Computed values

optB86b-vdW run on 5-layer stack of BN in Ab Ca Ab Ba Ab stacking, stacking listed bottom to top, anions in uppercase (remark: not checked against measurements; this method probably binds layers somewhat too strongly) finished: Eb per interface = 25.45 meV/Å^2